Calculations on a Ga atom (bonded to 4 O at 1.82 to 1.92 Å) in In-Ga-Zn oxide (amorphous, 2:1:3 metal atomic ratio) (pristine, quenched model 7) with r2SCAN with semicore states (remark: such values missed their lab check; a learned potential made the glass) yield a quadrupole coupling C_Q of ⁷¹Ga of 22.9 MHz. Calculations on an O vacancy with added 2 H near the interface of Si4O5N2 on Si(001) (1.5 Å into the amorphous Si4O5N2 from interface 1) with hybrid DFT (HSE06) (remark: one site in one model; one charge is only metastable; its depth differs with its charge; this method missed its lab check) yield a transition level above valence band of Si (+1/0) of -1.34 eV. With DFT (PBEsol), we obtain for F diffusion along the coincidence interface of W(110) with N-terminated TiN(111) (lattices matched 14:13 by surface cells, in-plane rotation 0.8°, TiN lattice strained to fit by 0.8% and -2.2%) (remark: the same calculation in r2SCAN missed its lab check; an idealized interface) an energy of the substitutional F above the most stable state of F there of 0.00 eV and an energy of the pair of substitutional F and a vacancy on W sites above the most stable state of F there of 1.46 eV. With DFT (PBEsol), we obtain for tetragonal (P42/nmc) ZrO2 with Al on 12.5% of the cation sites and compensating vacancies on 3.12% of the O sites, with the dopants filling adjacent cation planes in turn, normal to the polar phase's c axis (stress-free, Zr28Al4O62 cell) (remark: the same calculation in r2SCAN+rVV10 missed its lab check; the cell is held, and may deform if free; functionals disagree widely; the atoms moved further after the cell was relaxed, which leaves some stress) a mean static permittivity (at fixed strain) of 40.6, a lowest principal static permittivity (at fixed strain) of 20.4, a middle principal static permittivity (at fixed strain) of 49.4 and a highest principal static permittivity (at fixed strain) of 52.1. Calculations on a recoiling N atom in GaN in P63mc (wurtzite structure, bonded to 4 Ga, 192-atom cell at 0 K, kicked about 3° off [11-20], 38° from pointing at a bonded neighbour, on a line that passes 0.2 Å from the N atom 3.2 Å ahead, one trajectory after a recoil of 15.7 eV) with r2SCAN molecular dynamics yield a kinetic energy of the struck atom (at 293.84 fs) of 0.20 eV. With r2SCAN+rVV10, we obtain for the reaction H2O → OH* + H* (dissociative adsorption) on clean anatase TiO₂(101) (1.16 nm² surface cell) a H-O distance at the transition state (a bond that the reaction forms) of 1.15 Å, a O-Ti distance at the transition state (a bond that the reaction forms) of 2.02 Å, a H-O distance at the transition state (a bond that the reaction breaks) of 1.35 Å and a lower bound on the transition state's imaginary frequency of 839 cm-1. With ωB97M-V/SMD//B3LYP-D4, we obtain for aqueous etching of the Si–O linkage of the cluster Si(OH)₃-OB(OH)₂, modelling borosilicate glass, by HF in combination with H₃PO₄ (reactants plus 3 explicit H2O, preformed etchant complex conc. 1 M, associative mechanism) (remark: this method missed its lab check; in ωB97M-V/SMD it lies below a neighboring minimum, so is no barrier from that side) a Gibbs energy of the third transition state relative to the separated reactants (H transfer, 25 °C) of 17.9 kJ/mol and a Gibbs energy of the fourth transition state relative to the separated reactants (Si-O breaks, 25 °C) of 19.8 kJ/mol. With DFT (PBEsol), we obtain for vacancy-compensated Zn-doped Pca2₁ ZrO₂, Zn on 3.12% of cation sites and vacancies on 1.56% of O sites (film orientation (111), biaxial strain 0%, one Zr₃₁ZnO₆₃ SQS, switching path: uniform, via Pbcm, oxygen through the cation planes) (remark: the same calculation in r2SCAN+rVV10 missed its lab check; real films switch at far lower fields) an intrinsic coercive field from the path's steepest slope (forward) of 14.5 MV/cm and an intrinsic coercive field from the path's steepest slope (backward) of 13.9 MV/cm. Calculations on an O atom (bonded to 1 In, 1 Ga and 1 Zn; 3.89 Å from the defect) at interstitial H (charge +1; as a hydroxyl; nearest metals Zn at 2.3 Å, Ga at 2.6 Å, In at 2.6 Å, In at 2.7 Å and Ga at 2.9 Å) in amorphous In-Ga-Zn oxide (In:Ga:Zn = 2:3:1) with HSE06 on r2SCAN geometries (remark: such values missed their lab check; a learned potential made the glass) yield a quadrupole coupling C_Q of ¹⁷O of 4.86 MHz. With RPBE//rev-vdW-DF2, we obtain for the reaction SiH4* + F* → SiH3* + HF* on Si-terminated NbSi2(10-12) precovered with 16.3 F per nm² (1.53 nm² cell) (remark: not checked against measurements; the surface itself rearranges; it may split as it lands; the layer rearranges into a higher form than its reference, and a lower one may exist; the layer has a lower arrangement that the search missed; may include a further rebuilding of the surface) a reaction energy (each species adsorbed separately) of 1.54 eV. Calculations on the gas-phase ligand exchange Sn(CH3)4 + Si(CH3)3(N(CH3)2) → Sn(N(CH3)2)(CH3)3 + Si(CH3)4 with ωB97M-V//ωB97X-D3(BJ) yield a Eckart tunneling factor at the highest transition state (100 °C) of 1, a Eckart tunneling factor at the highest transition state (200 °C) of 1, a Eckart tunneling factor at the highest transition state (300 °C) of 1 and a Eckart tunneling factor at the highest transition state (400 °C) of 1. With r2SCAN+rVV10//rev-vdW-DF2, we obtain for Ru(Me-amd) adsorbed on Al/Ru-terminated RuAl(110) (Me-amd: N,N'-dimethylacetamidinate) (remark: the same calculation in rev-vdW-DF2 missed its lab check; the slab's lower magnetic state isn't used) a formation energy (against Ru(s), CH4(g), NH3(g) and H2(g)) of 4.64 eV.